We ran r²SCAN ΔSCF on r²SCAN+rVV10 geometries on a surface O atom (bonded to H and Si, and to Mn of the adsorbate; 0.1 Å above the adsorbate-free surface's top heavy atom) beside the adsorbed product of the step O-H* + MnCp2 → O-Mn(C5H5)* + CpH on (101)-oriented α-cristobalite SiO2 with a single-silanol surface concentration of 4.9 × 10¹⁴ cm⁻² (θ = 0.61 nm⁻²) (remark: its lab check passed, but had no case like this; the product may have lower forms) and found that its core-level O 1s binding energy (from the vacuum level of the adsorbate-free surface, calibrated to one measured line) is 539.20 eV, its core-level O 1s binding-energy shift (relative to the substrate's own line) is 1.23 eV, its initial-state part of the O 1s shift (relative to the substrate's own line) is 1.03 eV and its final-state (screening) part of the O 1s shift (relative to the substrate's own line) is 0.20 eV.
We ran r²SCAN+rVV10 on a freestanding (110)-oriented rutile TiO2 (P42/mnm) film 6 cation layers thick (2×1 supercell, non-passivated, 1 Ca_Ti and 1 V_O in each 38 Å² cell, dopants placed in the interior (middle) layers) (remark: not checked against measurements) and found that its mean effective coordination number of Ca is 5.4, its mean bond length of Ca is 2.271 Å, its mean Bader charge of Ca is 1.58 e, its shortest distance from Ca to O vacancy is 1.34 Å and its mean change in the bond vectors far from the dopants is 0.02 Å.
When zirconium-site lanthanum adjacent to zirconium-site hafnium in m-ZrO2 (charge 0, spin 1/2, about C1 symmetry, nucleus: Zr with 7 O at 2.04 to 2.25 Å, 3.19 Å from the atom with the most spin) is calculated with DD-PBE0 on HSE06 geometries (remark: a lower, rearranged state exists), the quadrupole coupling eQVzz/h of ⁹¹Zr is -22.0 MHz and the net spin on the atom (in its Voronoi cell) is -0.004 electrons.
We ran r2SCAN on the polar Pca2₁ phase of HfO2 with 12.5 cat.% Sc and compensating vacancies on 3.12% of O sites (polar-phase (111) in-plane lattice, ε_∥ = +2%, this phase in its lowest-energy epitaxial orientation, single quasirandom Hf28Sc4O62 supercell) (remark: not checked against measurements) and found that its shortest edge of the pseudocubic cell is 5.072 Å, its middle edge of the pseudocubic cell is 5.109 Å and its longest edge of the pseudocubic cell is 5.261 Å.
We ran r²SCAN on r²SCAN+rVV10 geometries on a surface F atom (bonded to Sn, and to Mo of the adsorbate; level with the adsorbate-free surface's top heavy atom) beside reacted MoO2Cl2 (turned into Cl2FMoO2 (with F from the slab, on F and Sn)) on fluorinated rutile SnO2(110) surface (4.7 terminal F/nm², 4.7 bridging F/nm²) (θ = 0.78 nm⁻²) (remark: other products may be lower) and found that its Bader charge of F (ground state) is -0.73 e and its Bader charge of F (with the core hole, counting its charge) is -0.01 e.
We ran PBEsol on adsorbed H* on the (111) facet of Co [Fm-3m, cubic] (surface: vicinal (332) (unreconstructed), step: B (close-packed, triangular microfacet), terrace width: 11.3 Å, coverage: 1 H/7.3 Å of step, site: mid-terrace fcc hollow, coordination: 3 Co_terrace) and found that its magnetic moment of H is 0.0 μB.
We ran CCSD(T)//ωB97X-D3(BJ) on the gas-phase dissociation SiEt(OMe)3 → SiEt(OMe)2 + OCH3 (remark: not checked against measurements) and found that its bond dissociation energy at 0 K is 5.33 eV.
We ran LC-ωPBE-D3(BJ)/SMD//B3LYP-D4 on the aqueous AlCl2(H2O)-OAl(OH)2(H2O) + HF reaction (Al–O cleavage, Al2O3 cluster model) (3 extra explicit H2O, [etchant] = 1 M, incoming ligand coordinates to the metal first) (remark: this method missed its lab check; includes the metal's uptake of water; the metal may hold too few waters; forms with a further bridge, which can be much lower, were left out) and found that its Gibbs energy of the reactant complex relative to the separated reactants (25 °C) is -38.2 kJ/mol, its Gibbs energy of the first transition state relative to the separated reactants (Al-F forms, 25 °C) is 2.6 kJ/mol, its Gibbs energy of the intermediate relative to the separated reactants (with the bond whole and a new group other than water on the metal, 25 °C) is -48.2 kJ/mol, its Gibbs energy of the second transition state relative to the separated reactants (Al-O breaks, 25 °C) is -12.2 kJ/mol and its Gibbs energy of the product complex relative to the separated reactants (25 °C) is -37.0 kJ/mol.
When beryllium-doped 4H-SiC (P6_3mc) containing 3.0×10²¹ cm⁻³ of substitutional Be_Si (6.25% of that sublattice) (r2SCAN cell dimensions of the dopant-free crystal, periodic neutral dopants, h site 4-fold coordinated by C, local point group 3m, spin-orbit effects excluded) is calculated with r2SCAN (remark: not checked against measurements; another form is close in energy, and other methods may prefer it; its carriers are neither clearly free nor bound; the valence band edge is ill-defined), the computed mean energy of the minority-spin impurity band in the gap (above the valence band edge) is 0.25 eV, the computed bottom of the minority-spin impurity band in the gap (above the valence band edge) is -0.35 eV, the computed top of the minority-spin impurity band in the gap (above the valence band edge) is 0.67 eV, the filling of the minority-spin impurity band in the gap is 6 %, the share on Be of the minority-spin impurity band in the gap is 10 % and the share on Be's neighbors of the minority-spin impurity band in the gap is 60 %.
We ran rev-vdW-DF2//r²SCAN+rVV10 on the reaction 1/2 I2(g) → I(surface) on rearranged form of bare C54-TiSi2(001), after adsorbing 7.7 I per nm² (1.57 nm² cell) (remark: not checked against measurements; a rebuilt layer, which a real surface needn't reach) and found that its mean reaction energy (from zero up to this coverage) is -1.55 eV and its mean reaction energy (from 5.1 per nm² up to this coverage) is -0.60 eV.
When an O atom (bonded to O, and to As of the surface) of intact adsorbed O3 on bare GaAs(110) (coverage 0.74 per nm²) is calculated with r²SCAN on r²SCAN+rVV10 geometries (remark: at best metastable, as a reacted form is lower; a bond of the surface opens; less sure, as electrons probably drifted into a level that the hole pulls down), the Bader charge of O (with the core hole, counting its charge) is -0.32 e and the adsorbate's gain of Bader electrons with the core hole (which overstates the charge transfer) is 0.58.
We ran r²SCAN+rVV10 on the band of the antisymmetric Si-N stretch of NH bonded to two Si (mixed with the Si-O stretch of OH bonded to Si; one mode per cell) at the reacting site before the step O-H* + HfCl4 → O-HfCl3* + HCl on β-Si3N4(0001) with 6.0 OH and 6.0 NH per nm² (1.5 nm² cell) (remark: such values missed their lab check in r2SCAN+rVV10) and found that its harmonic wavenumber is 940 cm-1.
When gaseous Rh(Me-amd)(CO)2 (10 Pa in 100 Pa of N2, Me-amd: N,N'-dimethylacetamidinate) is calculated with unimolecular rate theory on ωB97M(2)//PBE0-D3(BJ) (remark: the same calculation in ωB97M-V missed its lab check on main-group rates), the log10 of an upper bound on the total one-step unimolecular decomposition rate in s⁻¹ (300 °C) is -1.8 and the log10 of an upper bound on the total one-step unimolecular decomposition rate in s⁻¹ (400 °C) is 1.2.
We ran PBEsol on rutile TiO2 with 2 Sc for Ti and 1 Mo for Ti in 16 formula units (lowest arrangement found, stress-free, space group Cm, the ideal rutile cell's axes a ≤ b) (remark: the same calculation in PBEsol on the r2SCAN+rVV10 structure missed its lab check; the rutile cell can't hold a distortion that may lower it; functionals give different space groups) and found that its optical permittivity along a is 6.87, its optical permittivity along b is 6.87 and its optical permittivity along c is 8.10.
We ran PBEsol on HSE06 geometries on aluminum-site zinc adjacent to aluminum-site calcium in wurtzite AlN (charge +1, spin 3/2, about Cs symmetry, nucleus: Al with 4 N at 1.86 to 1.90 Å, 1.9 Å from the atom with the most spin, mean of 2 alike, the lower in isotropic coupling's size of 2 such) (remark: a state with opposed spins is lower; the ground state is unsure; the isotropic part lacks core polarization) and found that its isotropic ²⁷Al hyperfine coupling a is -5.97 MHz and its axial ²⁷Al hyperfine coupling b (A∥ = a + 2b) is 0.19 MHz.
We ran transition-state theory on PBEsol with r²SCAN+rVV10's prefactor on a single chlorine atom on the (110) face of silver (remark: the same calculation in r2SCAN+rVV10 missed its lab check on barriers; only a scale, as the barrier is under 3 kT) and found that its rate per path of hopping in the easiest direction (25 °C) is 5.7e+10 s⁻¹, its rate per path of hopping in the easiest direction (100 °C) is 7.4e+10 s⁻¹, its rate per path of hopping in the easiest direction (250 °C) is 1e+11 s⁻¹ and its rate per path of hopping in the easiest direction (400 °C) is 1.2e+11 s⁻¹.
When one lithium atom on an unsupported 1T-HfSe2 monolayer with two selenium vacancies, one on each side, at the closest possible distance (at the saddle point for penetration through the sheet) is calculated with r²SCAN+rVV10, the shortest Li-Se distance is 2.79 Å.
We ran PBEsol on HSE06 geometries on a missing oxygen atom adjacent to hafnium-site lanthanum in HfSiO4 [I4_1/amd, tetragonal] (charge +2, spin 1/2, about C1 symmetry, nucleus: O with 1 Si at 1.60 Å, 1 Hf at 2.13 Å and 1 La at 2.43 Å, 2.41 Å from the atom with the most spin) (remark: the defect's images may have set the spin's place) and found that its isotropic ¹⁷O hyperfine coupling a is -3.04 MHz, its axial ¹⁷O hyperfine coupling b (A∥ = a + 2b) is -18.2 MHz, its quadrupole coupling eQVzz/h of ¹⁷O is 3.48 MHz and its net spin on the atom (in its Voronoi cell) is 0.110 electrons.
When aluminum-site beryllium in AlRu [Pm-3m, cubic] (rich limits from the elemental reference phases or the onset of spontaneous vacancy formation, neglecting secondary compound phases) is calculated with RPBE on r²SCAN geometries (remark: not checked against measurements), the solution energy (Ru-rich, Be from bulk Be) is 0.06 eV and the solution energy (Al-rich, Be from bulk Be) is 1.32 eV.
When interstitial C in Zn4SeS3 [P-43m] (an ordered alloy, with the pure elements as reservoirs) is calculated with HSE06 (remark: a lower state may be missing; not checked against measurements), the formation energy with Fermi level in mid gap is 5.34 eV, the most stable charge with Fermi level in mid gap is 0.00 e, the formation energy with Fermi level at valence band top (charge +3) is 3.41 eV, the formation energy with Fermi level at valence band top (charge +2) is 3.70 eV, the formation energy with Fermi level at valence band top (charge +1) is 4.16 eV and the formation energy with Fermi level at valence band top (charge 0) is 5.34 eV.
We ran r²SCAN+rVV10 on a C atom (bonded to 3 H and Al; one of 2 alike) of intact adsorbed AlMe2(OiPr) on clean (101) face of TiO2 in the anatase structure (θ = 0.86 nm⁻²) and found that its shortest bond length C-H is 1.09 Å, its longest bond length C-H is 1.10 Å, its bond length C-Al is 1.96 Å and its height above the adsorbate-free surface's top heavy atom is 2.8 Å.
When the deprotonation of [As(C4H4O6)(OH)] to [As(C4H3O6)(OH)]⁻ and H⁺ in aqueous solution (ligand, in any protonation state: L-tartrate) is calculated with PBE0-D3(BJ)/SMD//B3LYP-D4 with no outer waters and a literature proton hydration energy (remark: the same calculation in ωB97M-V/SMD missed its lab check; the method's mean absolute error on like measurements is 4.1 log units), the pKa at 25 °C is 3.3.
When rhodium hopping between interstitial positions in NbB2 [P6/mmm, hexagonal] is calculated with r2SCAN (remark: not checked against measurements; the ideal crystal is unstable in this method), the migration barrier (within the (001) plane) is 3.52 eV, the upper bound on the migration barrier (in all three dimensions) is 3.76 eV, the solution energy at the highest saddle (against bulk Rh) is 9.39 eV, the energy of the true interstitial above the lowest form, where it takes a host atom's site is 3.44 eV and the migration barrier as a true interstitial, never resting on a host atom's site is 0.14 eV.
We ran DD-r²SCAN on silicon-site magnesium adjacent to silicon-site boron in 4H-SiC (both on k sites of Si, spin moment 3 μB in charge state 0 and 2 μB in charge state -1, metastable in charge state -1) (remark: the spin is unsure) and found that its mass-weighted displacement ΔQ between the charge states (0/-1) is 0.77 amu^½ Å and its largest displacement of an atom between the charge states (0/-1) is 0.05 Å.
When the gas-phase protolysis Ir(acac)(CO)2 + (CH3)2NNH2 → Ir(CH3N(CH3)NH)(CO)2 + Hacac (Hacac: acetylacetone (enol), acac: acetylacetonate) is calculated with PBE0-D3(BJ)//ωB97X-D3(BJ) (remark: the same calculation in ωB97M-V missed its lab check on activation energies; the saddle lies below the separated products), the activation enthalpy at 298 K (from separated reactants, singlet path) is 57.1 kJ/mol.
We ran ωB97M-V/C-PCM//B3LYP-D4 on water attack facilitated by H2SO4(aq) on the SiN_x model cluster Si(OH)3-N(SiH3)2 with rupture of the Si–N bond (3 additional explicit water molecules, 1 M preassociated etchant, associative pathway) (remark: this method missed its lab check) and found that its Gibbs energy of the product complex relative to the separated reactants (25 °C) is -20.2 kJ/mol.
When the gas-phase abstraction MoHCp(CO)3 + NH2 → MoCp(CO)3 + NH3 is calculated with ωB97X-D3(BJ), the Hirshfeld charge on the Mo in the first product is 0.32 e, the N-H distance (new bond in the second product) is 1.01 Å, the N-H Mayer bond order (new bond in the second product) is 1.00 and the Hirshfeld charge on the N in the second product is -0.33 e.
We ran rev-vdW-DF2 on the reaction Rh(CH2CHCH2)(CO)2* → Rh(CH2CHCH2)(CO)* + CO* on Si-terminated MnP-type RhSi(011) (axes b < a < c) precovered with 12.6 H per nm² (slab area 1.58 × 10⁻¹⁴ cm² per cell) (remark: this method missed its lab check on clean surfaces' barriers; the surface itself rearranges; the layer rearranges into a higher form than its reference, and a lower one may exist; no saddle was found on the path) and found that its energy of the proposed path's top relative to the gas-phase reactant is -0.56 eV.
When CH3CH2CH3(ads) → CH3CHCH3(ads) + H(ads) on Ti5Si3(0001) with mixed Si/Ti termination is calculated with r²SCAN+rVV10//rev-vdW-DF2 (remark: not checked against measurements; run without spin, with rev-vdW-DF2's change with spin added; the program warned about an electronic state), the reaction energy (each species adsorbed separately) is -1.88 eV.
We ran PBEsol ΔSCF on r²SCAN+rVV10 geometries on an O atom (in a molecule with no bond to the surface; bonded to C and Si; accepting 2 H bonds from O) of intact adsorbed SiMe3(OEt) on hydroxylated (0001) surface of α-Al2O3 with a bridging OH density of 15.3 nm⁻² (θ = 0.73 nm⁻²) (remark: not checked against measurements) and found that its core-level O 1s binding-energy shift (relative to O bonded to C and Si in gaseous SiMe3(OEt)) is -0.54 eV.
When niobium-site silver in trigonal NbLiO3 (Δμ_i = 0 for all elements, relative to the elemental phases) is calculated with HSE06 (remark: an unsure finite-size correction; a hybrid suits this metal reservoir poorly; not checked against measurements), the formation energy with Fermi level at valence band top (charge +6) is 7.53 eV.
When gaseous Ir(C5Me5)(C2H4) (name: (ethylene)(pentamethylcyclopentadienyl)iridium) is calculated with G0W0@ωB97X-D3(BJ)//ωB97X-D3(BJ) (remark: not checked against measurements), the binding energy of occupied level 7 (counted from the highest, with levels of like energy grouped) is 11.8 eV, the binding energy of occupied level 8 (counted from the highest, with levels of like energy grouped) is 11.9 eV, the binding energy of occupied level 9 (counted from the highest, with levels of like energy grouped) is 12.1 eV, the binding energy of occupied level 10 (counted from the highest, with levels of like energy grouped) is 12.9 eV, the binding energy of occupied level 11 (counted from the highest, with levels of like energy grouped) is 13.3 eV and the binding energy of occupied level 12 (counted from the highest, with levels of like energy grouped) is 13.4 eV.